Simulation summary

Within GGA-PBE, the (11-20) facet of MgSiN2 (magnesium silicon nitride) (space group P3m1) (9.3 Å slab) is found to have a surface energy of 0.79 J/m². Within RPBE, the (001) facet of silicon-II (4.6 Å slab) is found to have a surface energy of 0.72 J/m². Experiment gives Si (Fd-3m) a surface energy of 1.24 J/m². Within GGA-PBEsol, the (10-10) surface of hcp Sc (space group P63/mmc) (8.6 Å film) (remark: doubtful: it includes the strain energy of another functional's geometry) is found to have a surface energy of 1.31 J/m². The (001) surface of FeSi-type RuSi (space group P213) (9.5 Å film) was studied in RPBE (remark: doubtful: it includes the strain energy of another functional's geometry), where its surface energy equals 1.97 J/m².